First-principles data

PBEsol predicts that AuIn4 (C2/m, monoclinic) (under uniaxial strain of -0.8% in the [010] direction) has a lattice constant a of 6.191 Å, a lattice constant b of 3.539 Å, a lattice constant c of 11.14 Å, a density of 9.078 g/cm³, a mean distance to the nearest neighbour of 2.930 Å and a shortest distance from Au to its first shell of neighbours of 2.802 Å.

GFN1-xTB (tight binding) gives CuPt-ordered InP0.5As0.5 (R3m, rhombohedral) (+1% biaxial strain parallel to (0001)) an energy relative to the unstrained cell of 1.663 meV/atom and a mean in-plane stress, positive in tension of 0.969 GPa.

PBE predicts that hexagonal cadmium selenide (+1.2% biaxial strain parallel to (0001)) has a mean electron mass of 0.05 m_e. Experiment gives unstrained CdSe (wurtzite, P63mc) an electron mass of 0.13 m_e (300 K).

LDA gives ReS6Sn2 (P-3m1, trigonal) a density of states within about 0.2 eV of the Fermi level of 0.357 states/eV per atom, a spin polarisation near the Fermi level of 27.27 % and a largest spin moment on one atom of 0.548 μB.

PBEsol+SOC gives KLaO6Sn2 (P4/mmm, tetragonal) (+2% biaxial strain parallel to (110)) a hole mass (harmonic mean over directions) of 1.693 m_e, an energy relative to the unstrained cell of 9.666 meV/atom and a mean in-plane stress, positive in tension of 5.607 GPa.

GW (G0W0 from PBE) gives ordered Ga0.75Al0.25P (Amm2, orthorhombic) (-1.5% biaxial strain parallel to (001)) a theoretical smallest direct gap of 2.209 eV.

PBE predicts that BaB2ZrO6 (R-3) (-2% biaxial strain in the (0001) plane) has a theoretical smallest direct gap of 4.770 eV.

PBEsol gives cubic Laves phase Au2Pb (-2% biaxial strain parallel to (001)) a density of 16.09 g/cm³, a mean distance to the nearest neighbour of 2.918 Å, a shortest distance from Au to its first shell of neighbours of 2.755 Å, a longest distance from Au to its first shell of neighbours of 2.824 Å and a strain normal to the (001) plane of 2.830 %.

PBEsol gives FeNiB (Ima2) (at 16 GPa) a net moment of 0.62 μB/atom.

PBE predicts that ordered CaTi0.5Zr0.5O3 (P4/mmm, tetragonal) has a lowest optical phonon at the zone centre (negative if imaginary) of -251.8 cm⁻¹.

PW91 predicts that HfTiO4 (P-4m2) has a volume of 10.7 Å³/atom.

WC predicts that cubic rubidium niobate has a mean electron mass of 0.38 m_e.

LDA gives ordered Sc0.375In0.25Al0.375N (Cm, monoclinic) (remark: doubtful: it includes the strain energy of another functional's geometry) an energy of formation of -1.38 eV/atom.

PBEsol predicts that ordered Zr0.5Ti0.5Si2 (Amm2, orthorhombic) (+3% biaxial strain parallel to (001)) has a volume of 15.7 Å³/atom.

MACE-MPA-0 (machine-learned potential) predicts that Ba2BiNbO6 (P4/mmm, tetragonal) has an energy of formation of -2.47 eV/atom.

PBEsol gives AgCl8CuSc2 (P-4, tetragonal) a lattice constant a of 5.572 Å, a lattice constant c of 10.60 Å, a density of 2.751 g/cm³ and a mean distance to the nearest neighbour of 2.328 Å.

PBE gives w-boron nitride (P63mc, hexagonal) (ε_biax = +1.6% in the (11-20) plane, all other strains zero) a hole mass (harmonic mean over directions) of 0.690 m_e, an energy relative to the unstrained cell of 9.392 meV/atom and a mean in-plane stress, positive in tension of 15.25 GPa.

GFN1-xTB (tight binding) predicts that CGe3 (P-4m2, tetragonal) (remark: without LO-TO splitting) has a top optical phonon of 442 cm-1.

PBEsol predicts that CoLiSc2 (Fm-3m, cubic) has an energy of formation of -0.15 eV/atom.

PBEsol predicts that CoPd (P-6m2, hexagonal) (under uniaxial strain of -1.2% in the [11-20] direction) has a mean transverse strain of 0.368 %.

PBE predicts that AgNdO2 (I41/amd, tetragonal) has a volume of 16.0 Å³/atom.

AM05 gives C2W (P6222, hexagonal) (remark: doubtful) a density of states at the Fermi level of 0.313 states/eV per atom.

PET-OMat-S (machine-learned potential) predicts that ordered Hf0.6Zr0.4N (R-3m, rhombohedral) (under uniaxial strain of +3% in the [010] direction) has a volume of 12.0 Å³/atom.

PBEsol predicts that TaNb (Cmmm) has a lattice constant a of 3.272 Å, a lattice constant b of 4.649 Å, a lattice constant c of 4.633 Å, a density of 12.91 g/cm³ and a mean distance to the nearest neighbour of 2.836 Å.